When Ni<sub>2</sub>CoV<sub>2</sub>Si<sub>4</sub> in P3m1 is calculated with OFR2, the density of states within about 0.2 eV of the Fermi level is 0.458 states/eV per atom, the spin polarisation near the Fermi level is 59.67 % and the largest spin moment on one atom is 0.666 μB.
When Sn<sub>4</sub>Pd<sub>2</sub>Ni in Cm (-4.5% biaxial strain in the (010) plane, other dimensions held) is calculated with r2SCAN, the density of states within about 0.2 eV of the Fermi level is 0.334 states/eV per atom, the energy relative to the unstrained cell is 70.15 meV/atom and the mean in-plane stress, positive in tension is -14.45 GPa.
When Sn3Ge4Si3 in Imm2 (+1.5% biaxial strain in the (001) plane, other dimensions held) is calculated with PBEsol, the density of states within about 0.2 eV of the Fermi level is 0.036 states/eV per atom, the energy relative to the unstrained cell is 4.676 meV/atom and the mean in-plane stress, positive in tension is 2.023 GPa.
We ran r2SCAN on Cd<sub>2</sub>NF in I4<sub>1</sub>/amd and found that its density of states within about 0.2 eV of the Fermi level is 0.091 states/eV per atom.
We ran LDA on FeCoB2 in Amm2 and found that its density of states within about 0.2 eV of the Fermi level is 0.730 states/eV per atom, its mean Fermi velocity is 1.901 10⁵ m/s, its spin polarisation near the Fermi level is -25.08 % and its largest spin moment on one atom is 0.670 μB.
We ran PBEsol on Au<sub>4</sub>Ni<sub>4</sub>Zr in I4/mmm and found that its density of states within about 0.2 eV of the Fermi level is 0.528 states/eV per atom.
We ran r²SCAN+SOC on HfPd8 in I4/mmm (+3% uniaxial strain along [001]) and found that its density of states within about 0.2 eV of the Fermi level is 0.902 states/eV per atom, its energy relative to the unstrained cell is 4.031 meV/atom and its uniaxial stress, positive in tension is 2.699 GPa.
We ran r2SCAN on manganese aluminum in P4/mmm (+3% uniaxial strain along [110]) and found that its density of states within about 0.2 eV of the Fermi level is 0.520 states/eV per atom, its mean Fermi velocity is 5.065 10⁵ m/s, its spin polarisation near the Fermi level is -47.05 %, its largest spin moment on one atom is 2.733 μB, its energy relative to the unstrained cell is 5.896 meV/atom and its uniaxial stress, positive in tension is 4.796 GPa. Measurements on unstrained MnAl (τ, P4/mmm) find an ordered moment of 1.94 μB (for Mn).
When manganese disulfide in P4<sub>2</sub>/mnm is calculated with r²SCAN+SOC, the density of states within about 0.2 eV of the Fermi level is 0.370 states/eV per atom, the largest spin moment on one atom is 2.666 μB and the largest orbital moment on one atom, in size is 0.003 μB. As measured, MnS2 (Pa-3) has an ordered moment of 5 μB (for Mn, 4.2 K).
We ran PBEsol on Ni3Mg in I4/mmm (remark: doubtful: the average over energy may be far from the value at the Fermi level itself, and can even change the other way) and found that its density of states within about 0.2 eV of the Fermi level is 1.236 states/eV per atom.
When Zn<sub>2</sub>Ag<sub>5</sub>Al in I4/mmm is calculated with r²SCAN-L (remark: doubtful: the k-mesh, or the interpolation on it, may be too coarse), the density of states within about 0.2 eV of the Fermi level is 0.231 states/eV per atom.
We ran PBEsol on Sn<sub>3</sub>NiRu<sub>2</sub>La<sub>3</sub> in P-62m and found that its density of states within about 0.2 eV of the Fermi level is 0.638 states/eV per atom.
We ran OFR2 on RuTiHf<sub>2</sub> in P4/mmm (-1.5% biaxial strain in the (001) plane) and found that its density of states within about 0.2 eV of the Fermi level is 1.152 states/eV per atom, its mean Fermi velocity is 3.072 10⁵ m/s and its mean in-plane stress, positive in tension is -3.660 GPa.
We ran r2SCAN on Co5AgCu in I4mm and found that its density of states within about 0.2 eV of the Fermi level is 0.792 states/eV per atom, its spin polarisation near the Fermi level is -68.18 % and its largest spin moment on one atom is 1.929 μB.
When GaRh<sub>2</sub>Ti in Fm-3m is calculated with LDA (VWN), the density of states within about 0.2 eV of the Fermi level is 0.878 states/eV per atom and the mean Fermi velocity is 2.373 10⁵ m/s.
When W2MoO6 in P-31m is calculated with WC (remark: doubtful: the average over energy may be far from the value at the Fermi level itself, and can even change the other way), the density of states within about 0.2 eV of the Fermi level is 0.428 states/eV per atom.